Calculated properties

V2Ru3Ir3 in Pm, 193Ir Mössbauer parameters; DFT-r2SCAN; average isomer shift relative to Ir metal: 1.17 mm/s
Nb2Co3Ir3 in Pm, 193Ir Mössbauer spectrum; DFT-r2SCAN; average isomer shift relative to Ir metal: 1.26 mm/s
Ti4Ir3Pd in Pmma, 193Ir Mössbauer parameters; DFT-r2SCAN; average isomer shift relative to Ir metal: 1.49 mm/s
Ti6Co2Ir in Immm, 193Ir Mössbauer parameters; DFT-r2SCAN; average isomer shift relative to Ir metal: 2.17 mm/s
Ca2LaIr9 in R-3m, 193Ir Mössbauer parameters; DFT-r2SCAN; average isomer shift relative to Ir metal: 1.02 mm/s
Ta2Ni3Ir3 in Pmmm, 193Ir Mössbauer parameters; DFT-r2SCAN; average isomer shift relative to Ir metal: 0.83 mm/s
Ti2NiIr9 in P4/mmm, 193Ir Mössbauer parameters; DFT-r2SCAN; average isomer shift relative to Ir metal: 0.60 mm/s
Mg5HfIr6 in Cmmm, 193Ir Mössbauer parameters; DFT-r2SCAN; average isomer shift relative to Ir metal: 0.03 mm/s
TaW4Ir5 in P4/mmm, 193Ir Mössbauer parameters; DFT-r2SCAN; average isomer shift relative to Ir metal: 0.79 mm/s
FeIrGa in P-62m, 193Ir Mössbauer parameters; DFT-r2SCAN; average isomer shift relative to Ir metal: 0.14 mm/s
TaIr5Al4 in P4/mmm, 193Ir Mössbauer parameters; DFT-r2SCAN; average isomer shift relative to Ir metal: -0.11 mm/s
La3Ir3Si in C2/m, 193Ir Mössbauer parameters; DFT-r2SCAN; average isomer shift relative to Ir metal: 1.71 mm/s
Co2Rh3Ir4 in C2/m, 193Ir Mössbauer parameters; DFT-r2SCAN; average isomer shift relative to Ir metal: 0.49 mm/s
Y2MgIr3Ga4 in P-4m2, 193Ir Mössbauer parameters; DFT-r2SCAN; average isomer shift relative to Ir metal: 0.86 mm/s
La2TiIr3Si4 in P-4m2, 193Ir Mössbauer spectrum; DFT-r2SCAN; average isomer shift relative to Ir metal: 0.90 mm/s
Ag2Ir3O8 in C2/m, 193Ir Mössbauer spectrum; DFT-r2SCAN; average isomer shift relative to Ir metal: -0.41 mm/s
MnIr5Al4 in P4/mmm, 193Ir Mössbauer parameters; DFT-r2SCAN; average isomer shift relative to Ir metal: -0.42 mm/s
Rh2Ir3S8 in C2/m, 193Ir Mössbauer parameters; DFT-r2SCAN; average isomer shift relative to Ir metal: -0.40 mm/s
La3Ir4Ga2 in C2/m, 193Ir Mössbauer parameters; DFT-r2SCAN; average isomer shift relative to Ir metal: 0.89 mm/s
Ta3Ir4Al in P4/mmm, 193Ir Mössbauer parameters; DFT-r2SCAN; average isomer shift relative to Ir metal: 0.66 mm/s
Co2Rh5Ir3 in C2/m, 193Ir Mössbauer spectrum; DFT-r2SCAN; average isomer shift relative to Ir metal: 0.64 mm/s
V2NiIr9 in P4/mmm, 193Ir Mössbauer parameters; DFT-r2SCAN; average isomer shift relative to Ir metal: 0.62 mm/s
BaIr4Se8 in C2/m, 193Ir Mössbauer parameters; DFT-r2SCAN; average isomer shift relative to Ir metal: -0.72 mm/s
Ti2Ir3In2 in R-3m, 193Ir Mössbauer parameters; DFT-r2SCAN; average isomer shift relative to Ir metal: 0.48 mm/s